First-principles data

| Compound | Space group | Case | Theory | Result |
|---|---|---|---|---|
| rhombohedral Ti3Si5C8 | R3m, #160 | Ge_Si defect (site 1 of 5), doped with 5% germanium | HSE06 hybrid DFT | lattice constant a 3.153 Å; lattice constant c 63.06 Å; mean distance from the doped site to its 4 nearest neighbours 1.975 Å; change in volume per atom 0.441 % |
| fergusonite YNbO4 | - | Ru_Nb defect, 1 of 4 replaced | r2SCAN meta-GGA | lattice constant a 7.001 Å; lattice constant b 10.99 Å; lattice constant c 5.054 Å; mean distance from the doped site to its 4 nearest neighbours 1.866 Å; change in volume per atom -0.704 % |